formula & symmetry & system & method & substitutional energy [eV] \\
\hline
TaNb$_{2}$AsP$_{2}$ & Cm & silicon-on-phosphorus substitution (site 3 of 4), 1 in every 12 substituted & MACE-MPA-0 (machine-learned potential) & 1.17 \\